Simulation summary

RPBE//r2SCAN+rVV10 predicts that the reaction H2O(g) → OH* + H* (dissociative adsorption; OH goes to the Ge atom and H to the Sn atom) at the two atoms of one dimer (bare Ge and bare Sn) on 2×1-reconstructed clean Ge(001) (2.56 nm² cell) (remark: r2SCAN+rVV10 missed its lab check on barriers) has a surface reaction barrier from the adsorbed reactant, E<sub>act</sub> of 1.29 eV, an E<sub>TS</sub> relative to separated reactants of 1.08 eV and a reverse activation energy of 1.32 eV.
rev-vdW-DF2//r2SCAN+rVV10 gives the reaction Ti(NMe2)4 → Ti(NMe2)3* + NMe2* (dissociative adsorption) on Ir(111) clean surface (1.02 nm² cell) (remark: r2SCAN+rVV10 missed its lab check on barriers; crowded by its periodic images; the saddle may be that of another motion) a surface reaction barrier from the adsorbed reactant, E<sub>act</sub> of 0.62 eV, an E<sub>TS</sub> relative to separated reactants of -2.22 eV, a reverse activation energy of 0.50 eV and a maximum uphill energy along the reaction pathway, from any state to any later one of 0.62 eV.
r2SCAN+rVV10 predicts that the reaction SiH2Cl2(g) + Cl* → H* + SiHCl3(g) (exchange with a surface group; the two bonds swap partners) at a surface Ge atom on Cl-covered Ge(001)-2×1 (2.56 nm² cell) (remark: not checked against measurements) has a surface reaction barrier from the adsorbed reactant, E<sub>act</sub> of 1.33 eV, an E<sub>TS</sub> relative to separated reactants of 1.09 eV, a reverse activation barrier measured from the adsorbed final state of 1.55 eV and an overall energy barrier including desorption (largest rise from any state to a later one) of 1.33 eV.
rev-vdW-DF2//r2SCAN+rVV10 gives the etch step (*Si)3SiBr + NH3(g) → (*Si)3Si(NH2) + HBr(g) (NH3 replacing Br) on Si(111) surface with each topmost Si atom bonded to one Br atom (1.15 nm² cell) (remark: r2SCAN+rVV10 missed its lab check on barriers) an E(TS) − E(adsorbed reactants) of 1.40 eV, a TS energy relative to isolated reactants of 1.25 eV, an E(TS) − E(adsorbed products) of 1.16 eV and an overall energy barrier (largest increase from any state to a subsequent one, including desorption) of 1.40 eV.
HSE06-D3(BJ)//r2SCAN+rVV10 gives the ligand transfer O* + WOF4 → O-WOF3* + F*, which hands F to a top Mg atom (originally bonded to 5 O) on bare MgO(100) (1.41 nm² cell) (remark: not checked against measurements; a higher saddle may lie on the way; the saddle may be that of another motion) a forward activation barrier starting from the adsorbed reactant of 2.49 eV, a transition state energy with respect to the separated reactants of -0.51 eV and a reverse activation energy of 0.05 eV.
rev-vdW-DF2//r2SCAN+rVV10 predicts that the etch step (*N)SiF3 + COF2(g) → *N(COF) + SiF4(g) (COF2 breaking the last Si-N back bond; once the site has reacted with 2 HF; the site also has a dative bond) on β-Si<sub>3</sub>N<sub>4</sub>(0001) with surface group densities of 6.0 nm⁻² for NH<sub>2</sub> and 6.0 nm⁻² for NH (1.50 nm² cell) (remark: r2SCAN+rVV10 missed its lab check on barriers; a higher saddle may lie on the way; a lower path may exist; other bonds change too; the reference surface relaxed to a lower form; the saddle covers only a later part of the step) has an E(TS) − E(adsorbed reactants) of 2.27 eV, a TS energy relative to isolated reactants of 1.92 eV and an overall energy barrier (largest increase from any state to a subsequent one, including desorption) of 2.27 eV.
HSE06-D3(BJ)//r2SCAN+rVV10 with a CCSD(T) cluster correction gives the reaction O-BEt2* + NH3 → O-BEt(NH2)* + C2H6 (co-reactant's ligand exchange; following O-H* + BEt3 → O-BEt2* + C2H6; the grafted B is bonded to one O of the surface) on SiO<sub>2</sub>(101) (α-cristobalite, 4.9 single silanols/nm²) (1.63 nm² cell) (remark: r2SCAN+rVV10 missed its lab check on barriers) an E(TS) − E(adsorbed reactants) of 1.77 eV, a TS energy relative to isolated reactants of 0.88 eV and an E(TS) − E(adsorbed products) of 2.02 eV.
rev-vdW-DF2 on r2SCAN+rVV10 geometries predicts that the reaction Zr-O + HBr → Zr-Br + H-O of one molecule with one Zr-O bond in amorphous ZrO2 (at one 1.96 Å bond picked for a low transition state, with the attacked Zr bonded to 6 O, and the leaving O to 2 Zr at an angle of 146° to the bond) (remark: barely checked against measurements; a learned potential made the glass; other bonds change too; probably about 0.2 eV too low, to judge by coupled cluster on molecules; the search is unsure in glasses with a metal; next to no barrier is left with zero-point energy) has an activation energy relative to the molecule's lowest-energy state next to the bond of 0.06 eV.
RPBE//r2SCAN+rVV10 predicts that the reaction O-H* + O-ZrCl3* → (O)2ZrCl2* + HCl (later ligand exchange; following O-H* + ZrCl4 → O-ZrCl3* + HCl; the grafted Zr is bonded to one O and two OH of the surface) on hydroxylated hexagonal-phase La<sub>2</sub>O<sub>3</sub> (0001) (OH coverage = 10.0 nm⁻²) (1.20 nm² cell) (remark: r2SCAN+rVV10 missed its lab check on barriers; a lower path may exist; may be largely strain; other bonds change too) has an energy barrier of 1.60 eV and an E<sub>a</sub>,rev (from an intermediate) of 1.01 eV.
rev-vdW-DF2//r2SCAN+rVV10 gives the reaction Sb (adatom) + As (top layer) → Sb (top layer) + As (adatom) (an adatom's exchange into the top layer) on adsorbate-free InAs(110) (1.57 nm² cell) (remark: not checked against measurements) an energy barrier of 0.69 eV and an E<sub>a</sub>,rev (from an intermediate) of 0.48 eV.
rev-vdW-DF2//r2SCAN+rVV10 gives the reaction O-H* + MgCp2 → O-Mg(C5H5)* + CpH (first ligand exchange) on hydroxylated anatase TiO2(001), with 4.7 terminal OH per nm² (1.28 nm² cell) (remark: r2SCAN+rVV10 missed its lab check on barriers; a structure isn't fully relaxed; charge probably enters the slab's conduction band, so it's sensitive to the k-mesh and method) a surface reaction barrier from the adsorbed reactant, E<sub>act</sub> of 0.34 eV.
rev-vdW-DF2 on r2SCAN+rVV10 geometries gives the reaction Si-Si + HCl → Si-Cl + H-Si of one molecule with one Si-Si bond in a-Si:H supercell of composition H<sub>12</sub>Si<sub>108</sub> (hydrogen atomic fraction 10%) (at one 2.41 Å bond picked as typical, with the attacked Si bonded to 4 Si, and the leaving Si to 4 Si at angles of 90°, 107° and 118° to the bond) (remark: barely checked against measurements; a learned potential made the glass; other bonds change too; probably about 0.2 eV too low, to judge by coupled cluster on molecules; the highest of 2 saddles) an activation energy relative to the molecule's lowest-energy state next to the bond of 0.12 eV.